DFT results

Task: estimate the transition-state theory on r2SCAN+rVV10 result for the reaction RuO4 → RuO3* + O* at a full inhibitor layer of acetylacetone (enol) (bound by Hacac → C5H7O2* + ½ H2; 3.4 per nm²) on bare TiN(100) slab (1.78 nm² cell, gas at 10 Pa) (remark: not checked against measurements; each molecule is taken to wait as the bound ion; from a constrained structure, not a true saddle; its electronic state is in doubt; the adsorbed precursor is ionized, so this holds only at about one per cell; the rate leaves out the wait in a deeper state, so may be far too fast; the top may be a constrained point on the way into the layer; with estimated vibrations).
Answer: Arrhenius activation energy of the reaction from the adsorbed state at 250 °C 0.81 eV, log10 of the first-order pre-exponential factor for reaction of the adsorbed species in s⁻¹ at 250 °C 12.1 and log10 of the first-order rate constant for reaction of the adsorbed species, in s⁻¹, at 250 °C 4.3

Task: estimate the transition-state theory on ωB97M-V//r2SCAN+rVV10 result for the reaction [C2H2N3]* + Mo(CO)6 → [C2H2N3]Mo(CO)5* + CO at a full inhibitor layer of 1,2,4-triazole (bound by triazole + OH* → C2H2N3* + H2O; 3.4 per nm²) on non-crystalline SiO2 with 4.1 surface OH groups per square nanometer (1.45 nm² cell, gas at 10 Pa) (remark: not checked against measurements; an unconfirmed saddle; one patch of a glass that a learned potential made; the slab has a lower form; with estimated vibrations).
Answer: Arrhenius activation energy of the reaction from the adsorbed state at 250 °C 1.37 eV, log10 of the first-order rate constant for reaction of the adsorbed species, in s⁻¹, at 250 °C -0.2, log10(k_rev/s⁻¹) at 250 °C 4.0 and log10 of the reaction probability at 250 °C -11.5

Task: estimate the transition-state theory on optB88-vdW//r2SCAN+rVV10 result for the reaction Mo(C6H6)2 → C12H11Mo* + H* (by C-H scission) at a full inhibitor layer of aniline (bound by aniline → C6H6N* + ½ H2; 2.6 per nm²) on bare Mo(110) (1.54 nm² cell, gas at 10 Pa) (remark: not checked against measurements; an unconfirmed saddle; the inhibitors move aside, over an unknown barrier; with estimated vibrations).
Answer: Arrhenius activation energy of the reaction from the adsorbed state at 250 °C 1.46 eV, log10 of the first-order rate constant for reaction of the adsorbed species, in s⁻¹, at 250 °C -2.3 and log10(k_rev/s⁻¹) at 250 °C 11.4

Task: estimate the transition-state theory on optB88-vdW//r2SCAN+rVV10 result for the reaction RuO4 → RuO3* + O* at a full inhibitor layer of pivalic acid (bound by tBuCOOH → C5H9O2* + ½ H2; 3.8 per nm²) on bare ruthenium(0001) (1.57 nm² cell, gas at 10 Pa) (remark: not checked against measurements; from a constrained structure, not a true saddle; its electronic state is in doubt; the inhibitors move aside, over an unknown barrier; with estimated vibrations).
Answer: Arrhenius activation energy of the reaction from the adsorbed state at 250 °C 0.08 eV, log10 of the first-order rate constant for reaction of the adsorbed species, in s⁻¹, at 250 °C 12.4, log10(k_rev/s⁻¹) at 250 °C 4.9 and log10 of the reaction probability at 250 °C 0.0

Task: estimate the transition-state theory on optB88-vdW//r2SCAN+rVV10 result for the reaction O-[C6H15Si]* + HfCp(NMe2)3 → O-Hf(C5H5)(NMe2)2* + [C6H15Si]NMe2 (HfCp(NMe2)3 = (cyclopentadienyl)tris(dimethylamido)hafnium) at a full inhibitor layer of butyl(dimethylamino)dimethylsilane (bound by SiMe2(nBu)(NMe2) + H* → SiC6H15* + C2H7N; 2.5 per nm²) on non-crystalline HfO2 with 6.7 surface OH groups per square nanometer (1.19 nm² cell, gas at 10 Pa) (remark: not checked against measurements; from a constrained structure, not a true saddle; one patch of a glass that a learned potential made; with estimated vibrations).
Answer: Arrhenius activation energy of the reaction from the adsorbed state at 250 °C 4.47 eV, log10 of the first-order rate constant for reaction of the adsorbed species, in s⁻¹, at 250 °C -35.0 and log10 of the reaction probability at 250 °C -44.9

Task: estimate the transition-state theory on r2SCAN+rVV10 result for the reaction Si-H* + GeCl4 → Si-Cl* + GeHCl3 on Si(100)-2×1:H, with a single H on every dimer atom (1.18 nm² cell, gas at 10 Pa) (remark: this method missed its lab check on sticking probabilities).
Answer: Arrhenius activation energy of the reaction from the adsorbed state at 250 °C 1.34 eV, log10 of the first-order pre-exponential factor for reaction of the adsorbed species in s⁻¹ at 250 °C 12.5, log10 of the first-order rate constant for reaction of the adsorbed species, in s⁻¹, at 250 °C -0.5, log10(k_rev/s⁻¹) at 250 °C -4.0 and log10 of the reaction probability at 250 °C -14.2

Task: estimate the transition-state theory on optB88-vdW//r2SCAN+rVV10 result for the reaction WF5* + H2 → WHF4* + HF on amorphous Si3N4 (4.3 NH2 and 4.3 NH per nm²) with WF6 chemisorbed at a surface N-H site as N-WF5* after loss of HF (1.16 nm² cell, gas at 10 Pa) (remark: not checked against measurements; its edge-sharing tetrahedra may be unusually reactive; one patch of a glass that a learned potential made; the precursor's own reaction is doubtful; the products lie above the transition state; the slab has a lower form).
Answer: Arrhenius activation energy of the reaction from the adsorbed state at 250 °C 0.97 eV, log10 of the first-order rate constant for reaction of the adsorbed species, in s⁻¹, at 250 °C 0.5 and log10 of the reaction probability at 250 °C -15.6

Task: estimate the transition-state theory on rev-vdW-DF2//r2SCAN+rVV10 result for the reaction Ru(tmm)(CO)3 → Ru(tmm)(CO)2* + CO (Ru(tmm)(CO)3 = tricarbonyl(trimethylenemethane)ruthenium) at a full inhibitor layer of acetic acid (bound by AcOH + OH* → C2H3O2* + H2O; 3.8 per nm²) on amorphous-like RuO2 layer on Ru(0001) with 3.8 surface OH per nm² (modelling Ru's native oxide) (1.57 nm² cell, gas at 10 Pa) (remark: not checked against measurements; from a constrained structure, not a true saddle; its electronic state is in doubt; one patch of a glass that a learned potential made; the true top may be higher; with estimated vibrations).
Answer: Arrhenius activation energy of the reaction from the adsorbed state at 250 °C 1.82 eV, log10 of the first-order rate constant for reaction of the adsorbed species, in s⁻¹, at 250 °C -5.1 and log10 of the reaction probability at 250 °C -16.7

Task: estimate the transition-state theory on r2SCAN+rVV10 result for the reaction HfCp(NMe2)3 → C11H22HfN3* + H* (by C-H scission; HfCp(NMe2)3 = (cyclopentadienyl)tris(dimethylamido)hafnium) at a full inhibitor layer of diethyl sulfide (bound by Et2S → C2H5S* + C2H5*; 2.7 per nm²), less one molecule per cell, on bare tungsten(110) (1.48 nm² cell, gas at 10 Pa) (remark: not checked against measurements; an unconfirmed saddle; the inhibitors move aside, over an unknown barrier; with estimated vibrations).
Answer: Arrhenius activation energy of the reaction from the adsorbed state at 250 °C 0.36 eV, log10 of the first-order pre-exponential factor for reaction of the adsorbed species in s⁻¹ at 250 °C 13.1, log10 of the first-order rate constant for reaction of the adsorbed species, in s⁻¹, at 250 °C 9.7, log10(k_rev/s⁻¹) at 250 °C 5.7 and log10 of the reaction probability at 250 °C -3.0

Task: estimate the transition-state theory on ωB97M-V//r2SCAN+rVV10 result for the reaction O-H* + Si(nPr)(OMe)3 → O-Si(nPr)(OMe)2* + MeOH (Si(nPr)(OMe)3 = trimethoxy(propyl)silane) on hydroxylated monoclinic ZrO2 (-111) surface with a bridging OH density of 4.5 nm⁻² (1.33 nm² cell, gas at 10 Pa) (remark: r2SCAN+rVV10 missed its lab check on sticking probabilities; includes a rearrangement of the surface).
Answer: Arrhenius activation energy of the reaction from the adsorbed state at 250 °C 0.58 eV and log10 of the first-order rate constant for reaction of the adsorbed species, in s⁻¹, at 250 °C 7.6

Q: What does transition-state theory on r2SCAN+rVV10 give for the reaction O-H* + MoOCl4 → O-MoOCl3* + HCl at a full inhibitor layer of (dimethylamino)trimethylsilane (bound by SiMe3(NMe2) + H* → SiC3H9* + C2H7N; 2.7 per nm²) on amorphous Al2O3 with 7.2 OH per nm² (1.11 nm² cell, gas at 10 Pa) (remark: not checked against measurements; one patch of a glass that a learned potential made; the slab has a lower form; with estimated vibrations)?
A: The Arrhenius activation energy of the reaction from the adsorbed state at 400 °C is 1.32 eV, the log10 of the first-order pre-exponential factor for reaction of the adsorbed species in s⁻¹ at 400 °C is 12.4, the log10 of the first-order rate constant for reaction of the adsorbed species, in s⁻¹, at 400 °C is 2.5, the log10(k_rev/s⁻¹) at 400 °C is 10.6 and the log10 of the reaction probability at 400 °C is -9.7.

Q: What does transition-state theory on r2SCAN+rVV10 give for the reaction [C6H5N]H* + Hf(NMe2)4 → [C6H5N]Hf(NMe2)3* + HNMe2 (Hf(NMe2)4 = tetrakis(dimethylamido)hafnium) at a full inhibitor layer of aniline (bound by aniline + OH* → C6H6N* + H2O; 4.3 per nm²) on non-crystalline InGaZnO4 with 6.9 surface OH groups per square nanometer (1.16 nm² cell, gas at 10 Pa) (remark: not checked against measurements; a higher saddle may lie on the way; from a constrained structure, not a true saddle; one patch of a glass that a learned potential made; the slab has a lower form; with estimated vibrations)?
A: The Arrhenius activation energy of the reaction from the adsorbed state at 250 °C is 3.07 eV, the log10 of the first-order pre-exponential factor for reaction of the adsorbed species in s⁻¹ at 250 °C is 9.6, the log10 of the first-order rate constant for reaction of the adsorbed species, in s⁻¹, at 250 °C is -20.0 and the log10 of the reaction probability at 250 °C is -32.0.

Task: estimate the transition-state theory on HSE06-D3(BJ)//r2SCAN+rVV10 result for the reaction [C4H9S]* + HfCl4 → Cl* + [C4H9S]HfCl3 at a full inhibitor layer of butanethiol (bound by BuSH + OH* → C4H9S* + H2O; 5.7 per nm²) on OH-covered wurtzite CoO(0001) (5.7 bridging OH/nm²) as a model for the native oxide on Co (1.40 nm² cell, gas at 10 Pa) (remark: not checked against measurements; from a constrained structure, not a true saddle; with estimated vibrations).
Answer: Arrhenius activation energy of the reaction from the adsorbed state at 250 °C 2.72 eV, log10 of the first-order rate constant for reaction of the adsorbed species, in s⁻¹, at 250 °C -14.5 and log10 of the reaction probability at 250 °C -28.6

Q: What does transition-state theory on r2SCAN+rVV10 give for the reaction [C4H9O3P]H* + Ru(EtCp)2 → [C4H9O3P]Ru(EtCp)* + EtCpH (Ru(EtCp)2 = bis(ethylcyclopentadienyl)ruthenium) at a full inhibitor layer of butylphosphonic acid (bound by BuPO3H2 + OH* → PC4H10O3* + H2O; 5.6 per nm²) on Cu2O(100) with 5.6 bridging OH per nm² (a model of copper's native oxide) (1.43 nm² cell, gas at 10 Pa) (remark: not checked against measurements; a surface atom is drawn up, over an unknown barrier; crowded by its periodic images; from a constrained structure, not a true saddle; with estimated vibrations)?
A: The Arrhenius activation energy of the reaction from the adsorbed state at 250 °C is 8.32 eV, the log10 of the first-order pre-exponential factor for reaction of the adsorbed species in s⁻¹ at 250 °C is 14.0 and the log10 of the first-order rate constant for reaction of the adsorbed species, in s⁻¹, at 250 °C is -66.1.

Task: estimate the transition-state theory on r2SCAN+rVV10 result for the reaction HfCl4 → HfCl3* + Cl* on bare copper(111) (0.88 nm² cell, gas at 10 Pa) (remark: this method missed its lab check on sticking probabilities).
Answer: Arrhenius activation energy of the reaction from the adsorbed state at 250 °C 0.13 eV, log10 of the first-order pre-exponential factor for reaction of the adsorbed species in s⁻¹ at 250 °C 12.8, log10 of the first-order rate constant for reaction of the adsorbed species, in s⁻¹, at 250 °C 11.6, log10(k_rev/s⁻¹) at 250 °C 11.4 and base-10 logarithm of the per-site forward rate in s⁻¹ at 250 °C, assuming no reverse reaction 4.1

Task: estimate the transition-state theory on HSE06-D3(BJ)//r2SCAN+rVV10 result for the reaction Si-H* + SiMe3(NMe2) → Si-SiMe3* + HNMe2 (SiMe3(NMe2) = (dimethylamino)trimethylsilane) on H-terminated 4H-SiC(0001) (one H per surface Si atom) (0.98 nm² cell, gas at 10 Pa) (remark: r2SCAN+rVV10 missed its lab check on sticking probabilities; on the hexagonally stacked one of this polytype's two terraces).
Answer: Arrhenius activation energy of the reaction from the adsorbed state at 250 °C 2.86 eV, log10 of the first-order rate constant for reaction of the adsorbed species, in s⁻¹, at 250 °C -17.7, log10(k_rev/s⁻¹) at 250 °C -8.8 and log10 of the reaction probability at 250 °C -29.9